{"formula": "hydroxyl-terminated wurtzite ZnO(0001) with bridging OH at a surface density of 5.6 nm⁻²", "case": "surface Zn atom (bonded to 4 O; 1.2 Å below the adsorbate-free surface's top heavy atom; one of 2 alike) beside the adsorbed product of the step O-H* + In(acac)3 → O-In(acac)2* + Hacac, adsorbate coverage of 0.92 per nm²", "xc": "r²SCAN ΔSCF on r²SCAN+rVV10 geometries", "remark": "its lab check passed, but had no case like this; the slab has an unscreened polarization field; the product may have lower forms", "final-state (screening) part of the Zn 2p3/2 shift (relative to the substrate's own line) [eV]": 0.11}